GAM run on Zr7C2N5 in No. 12 finished: density of states within about 0.4 eV of the Fermi level = 0.284 states/eV per atom
r2SCAN run on Cu2C3S3 in No. 2, Mg atom occupying a S lattice site (site 1 of 3), 1 out of 12 finished: density of states within about 0.4 eV of the Fermi level = 0.148 states/eV per atom
PBEsol+DMFT run on Fe5Sn in P2/m finished: calculated band gap = 0.00 eV
PBEsol+SOC run on Eu2O2S in P-3m1, (11-20) surface, 3.8 Å film finished: surface energy = 0.97 J/m²